PET-OMat-S (machine-learned potential) run on ordered In0.25Al0.75As0.5P0.5 (P3m1) finished: min. optical phonon freq. at Γ (imag. as negative) = 51.05 cm-1
PBEsol run on SeO2 (P212121) finished: min. optical phonon freq. at Γ (imag. as negative) = 52.27 cm-1, average high-frequency dielectric constant = 4.347, static refractive index n(0) averaged over directions = 2.085; vs experiment: SeO2 (P42/mbc): refractive index 1.76 (at 589 nm)
PBEsol run on A15 V3Au, fixed V3Ga cell finished: min. optical phonon freq. at Γ (imag. as negative) = 91.74 cm-1
MACE-MPA-0 (machine-learned potential) run on V2MoFe (Fm-3m) finished: min. optical phonon freq. at Γ (imag. as negative) = 234.0 cm-1
PBEsol run on LiCo2Si (Fm-3m), fixed MnCo2Si cell finished: min. optical phonon freq. at Γ (imag. as negative) = 217.3 cm-1
PBEsol run on RbIF6 (R-3m) finished: min. optical phonon freq. at Γ (imag. as negative) = -32.69 cm-1, average high-frequency dielectric constant = 2.308, static refractive index n(0) averaged over directions = 1.519, double refraction (ne − no) = 0.030
PET-OMat-S (machine-learned potential) run on LiTaPtZn (F-43m) finished: min. optical phonon freq. at Γ (imag. as negative) = 155.3 cm-1
PET-OMat-S (machine-learned potential) run on Pd3Zn2Al (Cmmm) finished: min. optical phonon freq. at Γ (imag. as negative) = 16.57 cm-1